| compound | symmetry | method | mean Mg–neighbor distance (8 nearest neighbors) [Å] |
|---|---|---|---|
| ordered CaMg0.5Cd0.5F4 | Pmm2, #25 | DFT-PBE | 2.235 |